DFT results

polar orthorhombic (Pca21) ZrO2 with V on 6.25% of the cation sites and N on 3.12% of the anion sites, stress-free, one quasi-random Zr30V2O62N2 cell, single domain, axis 1 the long one and 3 along the polarization as counted from fluorite
functional: r2SCAN+rVV10
remark: not checked against measurements
piezoelectric charge coefficient (d31): -5.9 pm/V
piezoelectric charge coefficient (d32): -3.4 pm/V
piezoelectric charge coefficient (d15): -5.7 pm/V
piezoelectric charge coefficient (d24): 9.2 pm/V

wurtzite-structure ZnO containing 25 at.% sodium and 25 at.% indium relative to total cations, stress-free, one quasi-random Zn24Na12In12O48 cell, single domain
functional: r2SCAN+rVV10
remark: this method missed its lab check; uncertain, as one strain is very soft
piezoelectric charge coefficient (d31): -53.6 pm/V
piezoelectric charge coefficient (d15): -15.5 pm/V

Al/P co-substituted Pca2₁ Hf0.5Zr0.5O2 (Al on 6.25% of cation sites, P on 6.25% of cation sites), stress-free, one quasi-random Hf14Zr14Al2P2O64 cell, single domain, axis 1 the long one and 3 along the polarization as counted from fluorite
functional: r²SCAN
remark: not checked against measurements; uncertain, as one strain is very soft
piezoelectric charge coefficient (d31): -10.5 pm/V
piezoelectric charge coefficient (d32): -4.1 pm/V
piezoelectric charge coefficient (d15): -10.9 pm/V
piezoelectric charge coefficient (d24): 5.4 pm/V